Simulation summary

With r2SCAN, we obtain for substitution of Si by Mg at the coincidence interface formed by the Si-terminated (111) surface of CoSi2 and the (0001) surface of β-Si3N4 (one solute atom per 0.49 nm², matched at 4:1 surface cells, rotated by 0°, Si3N4 strained by -1.2% and -1.2%) (remark: this method missed its lab check; an idealized interface, with no sites tried inside the Si3N4; depends on the coverage, as the cell is narrow; the fracture surfaces are metastable) a Rice-Wang change in cleavage work per impurity atom (negative when embrittling), impurity left on the CoSi2 side of the cleaved interface of -0.36 eV and a solute effect on work of separation, ΔW_sep per unit area, solute on the CoSi2 cleavage surface of -0.12 J m-2.
Calculations on F at the coincidence interface of Cu(111) with two sheets of graphene (one solute atom per 0.66 nm², matched at 12:13 surface cells, rotated by 16.1°, graphene strained by -1.5% and -1.5%) with rev-vdW-DF2 (remark: the same calculation in r2SCAN missed its lab check; an idealized interface, with no sites tried inside the graphene) yield a ΔW_sep per solute atom (Rice-Wang), solute on the Cu fracture surface, negative for embrittlement of -0.36 eV.
Calculations on Pd at the Σ9 (114)[1-10] symmetric tilt grain boundary in fcc Cu (one solute atom per 1.08 nm²) with r2SCAN (remark: only its sign was checked against measurements) yield a Rice-Wang strengthening energy per solute atom (positive = strengthening, negative = embrittling), solute in its most stable site on either fracture surface of 0.07 eV and a change in work of separation per unit area (solute at its most stable site on either fracture surface) of 0.01 J m-2.
With PBEsol, we obtain for Y at the Σ9 (221)[1-10] symmetric tilt grain boundary in bcc Mo (one solute atom per 0.89 nm²) (remark: only its sign in r2SCAN was checked against measurements) a Rice-Wang strengthening energy per solute atom (positive = strengthening, negative = embrittling), solute in its most stable site on either fracture surface of -1.14 eV.
Calculations on Si substituting for Hf at the (110) twin boundary in monoclinic HfO2 (charge 0, one solute atom per 1.15 nm²) with HSE06 (remark: not checked against measurements; the cut leaves faces that lie above the crystal's plain ones) yield a free-surface minus interface segregation energy per solute atom (Rice-Wang, negative = embrittling), with the solute at its as-cleaved surface site of -0.77 eV.
With r2SCAN, we obtain for Cu on a Si site at the Σ5 (210)[001] symmetric tilt grain boundary of CaF2-type NiSi2 (one solute atom per 1.30 nm²) (remark: not checked against measurements; the fracture surfaces are metastable; a lower, rearranged form isn't counted; the cut leaves faces that lie above the crystal's plain ones) a Rice-Wang strengthening energy per solute atom (positive = strengthening, negative = embrittling), solute in its most stable site on either fracture surface of 0.59 eV, a change in work of separation per unit area (solute at its most stable site on either fracture surface) of 0.07 J m-2 and a free surface segregation energy E_seg (bulk NiSi2 substitutional reference, solute in its lowest-energy site on either fracture surface, exothermic negative) of 0.66 eV.
With r2SCAN, we obtain for Pd at the coincidence interface of Ir(111) with Ti-terminated TiN(111) (one solute atom per 1.02 nm², matched at 16:13 surface cells, rotated by 13.9°, TiN strained by 0.8% and 0.8%) (remark: this method missed its lab check; an idealized interface, with no sites tried inside the TiN; the conductor would break within itself first) a Rice-Wang change in cleavage work per impurity atom (negative when embrittling), impurity left on the TiN side of the cleaved interface of -0.88 eV and a solute effect on work of separation, ΔW_sep per unit area, solute on the TiN cleavage surface of -0.14 J m-2.
With r2SCAN, we obtain for Al substituting for Si at the coincidence interface of C54 TiSi2(001) with Ta-terminated WC-type TaN(0001) (one solute atom per 1.38 nm², matched at 7:19 surface cells, rotated by 4.2°, TaN strained by -1.2% and -1.8%, with a the shortest axis and c the longest) (remark: this method missed its lab check; an idealized interface, with no sites tried inside the TaN; the host has moments that may be an artifact; the conductor would break within itself first) a Rice-Wang change in cleavage work per impurity atom (negative when embrittling), impurity left on the TaN side of the cleaved interface of 0.01 eV and a solute effect on work of separation, ΔW_sep per unit area, solute on the TaN cleavage surface of 0.00 J m-2.
With r2SCAN, we obtain for Nb solute at the CSL-matched Mo(110)‖Ti(0001) interface (one solute atom per 1.05 nm², matched at 15:14 surface cells, rotated by 0.4°, Ti strained by 1.4% and -0.6%) (remark: this method missed its lab check; an idealized interface, with no sites tried inside the Ti; the partner has distorted; may depend strongly on the coverage; the host has moments that may be an artifact) a ΔW_sep per solute atom (Rice-Wang), solute on the Mo fracture surface, negative for embrittlement of -0.16 eV and a change in work of separation per unit area (solute on the Mo fracture surface) of -0.02 J m-2.
Calculations on Sn at the Mo(110)/TaN(0001) coincidence interface with Ta-terminated WC-type TaN (one solute atom per 1.05 nm², matched at 15:14 surface cells, rotated by 0.4°, TaN strained by 1.4% and -0.7%) with r2SCAN (remark: this method missed its lab check; an idealized interface, with no sites tried inside the TaN; the host has moments that may be an artifact) yield a Rice-Wang change in cleavage work per impurity atom (negative when embrittling), impurity left on the TaN side of the cleaved interface of -1.40 eV and a solute effect on work of separation, ΔW_sep per unit area, solute on the TaN cleavage surface of -0.21 J m-2.
Calculations on P substituting for Ru at the coincidence interface of RuAl(110) with N-terminated TiN(111) (one solute atom per 1.64 nm², matched at 13:21 surface cells, rotated by 11.3°, TiN strained by 1.7% and -1.2%) with RPBE (remark: the same calculation in r2SCAN missed its lab check; an idealized interface, with no sites tried inside the TiN) yield a Rice-Wang change in cleavage work per impurity atom (negative when embrittling), impurity left on the TiN side of the cleaved interface of -0.82 eV.
With RPBE, we obtain for hafnium at the coincidence-lattice interface between the (110) face of Mo and the (001) face of TiN (one solute atom per 0.84 nm², matched at 12:10 surface cells, rotated by 26.2°, TiN strained by -1.9% and -4.1%) (remark: the same calculation in r2SCAN missed its lab check; an idealized interface, with no sites tried inside the TiN; the fracture surfaces are metastable) a ΔW_sep per solute atom (Rice-Wang), solute on the Mo fracture surface, negative for embrittlement of -0.29 eV.